Calculated properties

formula; case; theory; remark; result
reaction NiCp(NO)* → Ni(cyclo[CCHCHCHCH])(NO)* + H* on Ni/Si-terminated NiSi(111) precovered with 4.3 I per nm²; supercell area of 1.16 nm²; RPBE//rev-vdW-DF2; "the layer rearranges into a higher form than its reference, and a lower one may exist; the barrier may be too high, as the path starts above the reactants' lowest state"; intrinsic activation energy of the surface step, from the adsorbed reactant 2.25 eV
MoO2Br2* → MoO2Br* + Br* step on Si-terminated Mo3Si(110) at a CH3 precoverage of 7.4 nm⁻²; supercell area of 1.35 nm²; RPBE//rev-vdW-DF2; "the surface itself rearranges; the layer rearranges into a higher form than its reference, and a lower one may exist; the layer has a lower arrangement that the search missed; the reactant is unbound in this method, so this means little"; intrinsic activation energy of the surface step, from the adsorbed reactant 0.81 eV
reaction Si3H8* → SiH3SiH2SiH2* + H* on Si-terminated C54-TiSi2(111) precovered with 3.9 (Cp) per nm²; supercell area of 1.82 nm²; RPBE//rev-vdW-DF2; "it may split as it lands; the layer has a lower arrangement that the search missed; the barrier may be too high, as the path starts above the reactants' lowest state; the barrier may be too low, as DFT didn't follow the whole path; the reactant is unbound in this method, so this means little"; intrinsic activation energy of the surface step, from the adsorbed reactant 2.70 eV
reaction Ru(MeCp)2* → Ru(cyclo[C(CH2)CHCHCHCH])(MeCp)* + H* on Ru(0001) precovered with 7.5 O per nm²; supercell area of 1.59 nm²; RPBE//rev-vdW-DF2; "the barrier may be too high, as the path starts above the reactants' lowest state; the reactant is unbound in this method, so this means little"; intrinsic activation energy of the surface step, from the adsorbed reactant 1.14 eV
decomposition of surface-bound CHNH to surface-bound HCN and hydrogen adatom on Pt(111); -; optB88-vdW//rev-vdW-DF2; the same calculation in rev-vdW-DF2 missed its lab check; intrinsic activation energy of the surface step, from the adsorbed reactant 1.37 eV
dissociation of adsorbed HCl into Cl* and H* on Ir(111) at a Cl precoverage of 7.8 nm⁻²; supercell area of 1.03 nm²; RPBE//rev-vdW-DF2; the search may have missed a lower arrangement of the layer; "intrinsic activation energy of the surface step, from the adsorbed reactant 1.19 eV; reverse activation barrier from the separately adsorbed products 0.61 eV; ETS relative to the gas-phase reactant 1.26 eV"
reaction Ru(Me-amd)2(CO)2* → Ru(Me-amd)(CO)2* + Me-amd* on Ru/Si-terminated CsCl-type RuSi(110); Me-amd: N,N'-dimethylacetamidinate; rev-vdW-DF2; "this method missed its lab check; the path may rise further; only an estimate, as no saddle converged"; "intrinsic activation energy of the surface step, from the adsorbed reactant 0.37 eV; ETS relative to the gas-phase reactant -0.92 eV"
the reaction CH2C(C)CH2* → CH2C(C)CH* + H* on Al/Cu-terminated η2-CuAl(001) (axes b < c < a); -; RPBE//rev-vdW-DF2; -; intrinsic activation energy of the surface step, from the adsorbed reactant 2.04 eV
the reaction CF2CCHC(CF2)O* → CFCCHC(CF2)O* + F* on Al/Cu-terminated θ-CuAl2(101); -; r2SCAN+rVV10//rev-vdW-DF2; the same calculation in rev-vdW-DF2 missed its lab check; intrinsic activation energy of the surface step, from the adsorbed reactant 0.45 eV
the reaction PFO* → PO* + F* on Co(0001); -; r2SCAN+rVV10//rev-vdW-DF2; the same calculation in rev-vdW-DF2 missed its lab check; intrinsic activation energy of the surface step, from the adsorbed reactant 0.84 eV
elementary step SiOCH(CH3)2* → CH3CH(CH3)O* + Si* over the Ti5Si3(0001) facet terminated by both silicon and titanium; -; RPBE//rev-vdW-DF2; the program warned about an electronic state; intrinsic activation energy of the surface step, from the adsorbed reactant 0.25 eV
the reaction Ru(dmbd)(CO)3* → Ru(CH3C(CH2)C(CH2)CH2)(CO)3* + H* on Al-terminated RuAl(100) precovered with 14.9 Al per nm²; 1.61 nm² cell, dmbd: 2,3-dimethylbutadiene; optB88-vdW//rev-vdW-DF2; "the same calculation in rev-vdW-DF2 missed its lab check on clean surfaces' barriers; the surface itself rearranges; an adsorbed state may be short-lived; the barrier may be far too high, as the path may not begin at the reactant's lowest pose; the layer is metastable; DFT didn't follow the whole path"; intrinsic activation energy of the surface step, from the adsorbed reactant 1.54 eV